{"formula": "BaSr5ZrO8 (barium strontium zirconium oxide)", "sg": "Immm, no. 71", "xc": "SevenNet-l3i5 (machine-learned potential)", "shear modulus (Hill average) [GPa]": 49.50, "Young's modulus (Hill average) [GPa]": 124.2, "highest zone-centre vibration of the computed cell [cm⁻¹]": 534.8, "energy of mixing from Sr6ZrO8 and Ba6ZrO8 in the Fm-3m structure [meV/atom]": 16.57, "Poisson's ratio (Hill average)": 0.254, "longitudinal speed of sound in a polycrystal [km/s]": 5.619}
{"formula": "Pb7S4Se3", "sg": "P1", "case": "neutral Se-on-S antisite (site 3 of 4), 28-atom cell", "xc": "mBEEF", "calculated widest gap near the Fermi level [eV]": 0.579, "calculated gap between filled and empty levels [eV]": 0.579}
{"formula": "Ag3Cu4 intermetallic", "sg": "R-3m, no. 166", "xc": "DFT-PBEsol", "volume [Å³/atom]": 13.8}
{"formula": "TiS2 (titanium sulfide)", "sg": "P-3m1, no. 164", "case": "Cu_Ti, 1 in 9", "xc": "HSE06+D3(BJ)", "density of states within about 0.4 eV of the Fermi level [states/eV per atom]": 0.197, "spin polarisation near the Fermi level [%]": 13.15, "net spin moment of the cell [μB]": 2.149, "largest spin moment on one atom [μB]": 0.564}
{"formula": "Ti4Rh5Al intermetallic", "sg": "P4/mmm, no. 123", "case": "(1 1 0) facet, 8.2 Å film", "xc": "hybrid DFT (HSE06)", "density of states within about 0.2 eV of the Fermi level [states/eV per atom]": 0.476}
{"formula": "ScSe3Si", "sg": "R-3, no. 148", "case": "2D form, 4 layers", "xc": "HSE06+D3(BJ)", "calculated smallest direct gap [eV]": 2.169, "hole mass (harmonic mean over directions) [m_e]": 3.586}
{"formula": "Al2GaSe4Te2Tl3", "sg": "Cm, no. 8", "xc": "PET-OMAD-S+D3(BJ) (machine-learned potential)", "volume [Å³/atom]": 27.6}
{"formula": "MgRh2 intermetallic", "sg": "Fd-3m, no. 227", "case": "Pb_Mg, 6.25% Pb", "xc": "SG4", "density of states within about 0.4 eV of the Fermi level [states/eV per atom]": 1.093}
{"formula": "K2PdF4 (potassium palladium fluoride)", "sg": "P4/mmm, no. 123", "xc": "DFT (LDA)", "calculated widest gap near the Fermi level [eV]": 1.967, "calculated gap between filled and empty levels [eV]": 1.204}
{"formula": "HfTa2AlC2 (hafnium tantalum aluminum carbide)", "sg": "P6_3/mmc, no. 194", "xc": "DFT-PBEsol", "energy of formation [eV/atom]": -0.74}
{"formula": "LaIrIn4 intermetallic", "sg": "Pmma, no. 51", "case": "(0 0 1) facet, 14.9 Å film", "xc": "DFT (r2SCAN)", "work function [eV]": 3.35}
{"formula": "MgZr2Rh intermetallic", "sg": "P4mm, no. 99", "xc": "DFT (r2SCAN)", "lattice constant a [Å]": 3.249, "lattice constant c [Å]": 7.444}
{"formula": "HfSSe", "sg": "C2/c", "case": "sheet, 1 layer", "xc": "DFT (LDA)", "electron affinity [eV]": 5.30}
{"formula": "WNi3Ru intermetallic", "sg": "Cm, no. 8", "xc": "DFT-PBEsol", "volume [Å³/atom]": 12.0}
{"formula": "TiCuAl2", "sg": "R-3m", "case": "Ni substituting for Cu (next to 6 Cu and 6 Ti), 1 in 8", "xc": "DFT (r2SCAN)", "substitution energy [eV]": -0.46}
{"formula": "Mg2YPd4Al intermetallic", "sg": "R-3m, no. 166", "case": "(11-20) facet, 6.8 Å film", "xc": "HISS", "remark": "doubtful: it includes the strain energy of another functional's geometry", "surface energy [J/m2]": 1.13}
{"formula": "YPd6Zn5 intermetallic", "sg": "Cmmm, no. 65", "case": "(0 1 0) facet, 6.2 Å film", "xc": "SOGGA", "density of states within about 0.2 eV of the Fermi level [states/eV per atom]": 0.442}
{"formula": "PdFeCl4 (palladium iron chloride)", "sg": "I-4, no. 82", "case": "Fe_Pd⁰, 24-atom cell", "xc": "BLYP+U", "calculated gap between filled and empty levels [eV]": 1.035}
{"formula": "BaLaAu4 intermetallic", "sg": "I-4m2, no. 119", "case": "(1 0 0) facet, 8.4 Å film", "xc": "DFT-PBEsol", "calculated band gap [eV]": 0.00}
{"formula": "TaTi3Cu6Ga2", "sg": "Cm", "xc": "vdW-DF-C09", "density of states within about 0.4 eV of the Fermi level [states/eV per atom]": 0.980, "spin polarisation near the Fermi level [%]": 0.72, "largest spin moment on one atom [μB]": 0.591}
{"formula": "HfTiN (hafnium titanium nitride)", "sg": "P3m1, no. 156", "case": "(11-20) facet, 6.2 Å film", "xc": "DFT-PBEsol", "surface energy [J/m2]": 2.47}
{"formula": "ZrGe3 (zirconium germanide)", "case": "(001) surface slab, about 10 Å thick, with Y for the outermost Zr", "xc": "DFT (r2SCAN)", "work function [eV]": 4.00}
{"formula": "BaZrO3 (barium zirconium oxide)", "sg": "Imma, no. 74", "case": "Bi_Zr, 1 in 8", "xc": "BLYP", "remark": "doubtful", "net spin moment of the cell [μB]": 0.111, "largest spin moment on one atom [μB]": 0.015}
{"formula": "Hf2Zr3N4", "sg": "P-3m1", "case": "(10-10) surface, 11.1 Å film", "xc": "hybrid DFT (HSE06)", "remark": "doubtful: it includes the strain energy of another functional's geometry", "surface energy [J/m2]": 2.53}